{"formula": "La2RhNiB2N2", "sg": "P-4m2, tetragonal", "xc": "HSE06 hybrid DFT", "mean density of states in a window of roughly ±0.4 eV centred on E_F [states/eV per atom]": 0.224, "G_VRH [GPa]": 82.39, "Hill-averaged Young's modulus [GPa]": 212.7, "elastic constant C11 [GPa]": 256.4, "elastic constant C12 [GPa]": 116.2, "elastic constant C13 [GPa]": 122.1}
{"formula": "Au5Sn", "sg": "R32", "xc": "DFT (PBEsol)", "mean density of states in a window of roughly ±0.4 eV centred on E_F [states/eV per atom]": 0.275}
{"formula": "ZrTaCSn", "sg": "P-3m1, trigonal", "xc": "MS-PBEl", "mean density of states in a window of roughly ±0.4 eV centred on E_F [states/eV per atom]": 0.386}
{"formula": "Sc2S", "sg": "P6_3mc, hexagonal", "xc": "DFT (PBEsol)", "mean density of states in a window of roughly ±0.4 eV centred on E_F [states/eV per atom]": 0.937}
{"formula": "Ti3AlC", "sg": "Cmcm, orthorhombic", "case": "point defect Va_Ti^0 (15-fold site), 30-atom cell", "xc": "DFT-LDA", "mean density of states in a window of roughly ±0.4 eV centred on E_F [states/eV per atom]": 0.790}
{"formula": "MgAuBiTe3", "sg": "P21/m", "case": "Cd substituting for Mg, 1 in 4", "xc": "MS0", "mean density of states in a window of roughly ±0.4 eV centred on E_F [states/eV per atom]": 0.226}
{"formula": "ScNi2Ag", "sg": "P4/mmm", "case": "Hf substituting for Sc, 1 in 8", "xc": "SOGGA", "mean density of states in a window of roughly ±0.4 eV centred on E_F [states/eV per atom]": 0.502}
{"formula": "Zr2FeAl3", "sg": "R-3m, rhombohedral", "case": "point defect Va_Fe^0, 24-atom cell", "xc": "DFT (PBEsol)", "mean density of states in a window of roughly ±0.4 eV centred on E_F [states/eV per atom]": 0.932, "spin polarization ratio near the Fermi energy [%]": -1.94, "net spin magnetisation per cell [μ_B]": 3.716, "maximum atom-resolved spin moment [μ_B]": 1.558}
{"formula": "TaNb5Mo6", "sg": "C2/m, monoclinic", "case": "point defect Mn_Nb (site 3 of 3), 1 in 10", "xc": "r2SCAN meta-GGA", "mean density of states in a window of roughly ±0.4 eV centred on E_F [states/eV per atom]": 0.631}
{"formula": "Au2CuSn", "sg": "R3m, rhombohedral", "xc": "DFT-LDA", "mean density of states in a window of roughly ±0.4 eV centred on E_F [states/eV per atom]": 0.340}
{"formula": "CaAg2GaS4", "sg": "I-42m, tetragonal", "case": "point defect O_S, 1 in 16", "xc": "HSE06 hybrid DFT", "mean density of states in a window of roughly ±0.4 eV centred on E_F [states/eV per atom]": 0.158}
{"formula": "FeCo2Ni2", "sg": "I4mm, tetragonal", "case": "point defect Au_Ni (next to 4 Fe and 8 Ni), 25% Au", "xc": "mBEEF", "mean density of states in a window of roughly ±0.4 eV centred on E_F [states/eV per atom]": 0.800, "spin polarization ratio near the Fermi energy [%]": -65.52, "net spin magnetisation per cell [μ_B]": 15.1, "maximum atom-resolved spin moment [μ_B]": 2.937}
{"formula": "rhombohedral Sb", "sg": "R-3m, rhombohedral", "case": "point defect Au_Sb, 6.25% Au", "xc": "HSE06 hybrid DFT", "mean density of states in a window of roughly ±0.4 eV centred on E_F [states/eV per atom]": 0.326}
{"formula": "CaPt4Si2", "sg": "P4_2/mnm, tetragonal", "case": "point defect Hf_Ca, 1 in 4", "xc": "AM05", "mean density of states in a window of roughly ±0.4 eV centred on E_F [states/eV per atom]": 0.429}
{"formula": "Hf3IrAu2Al3", "sg": "P31m, trigonal", "case": "point defect Hf_Au^0, 27-atom cell", "xc": "vdW-DF3-opt2", "mean density of states in a window of roughly ±0.4 eV centred on E_F [states/eV per atom]": 0.581}
{"formula": "Hf2Sb", "sg": "I4/mmm, tetragonal", "case": "point defect Cd_Sb, 1 in 16", "xc": "HSE06 hybrid DFT", "mean density of states in a window of roughly ±0.4 eV centred on E_F [states/eV per atom]": 0.552}